Computed values

Formula	Symmetry	System	Method	Defect formation energy [eV]
CuPt-ordered In₀.₅Ga₀.₅As	R3m, no. 160	neutral As(In) defect, 28-atom supercell, elemental reference states	PET-MAD-S 1.6 (machine-learned potential)	1.67
rhombohedral Cd₂NF	R-3m, no. 166	neutral v(F) defect, 28-atom supercell, elemental reference states	PET-MAD-S 1.6 (machine-learned potential)	4.53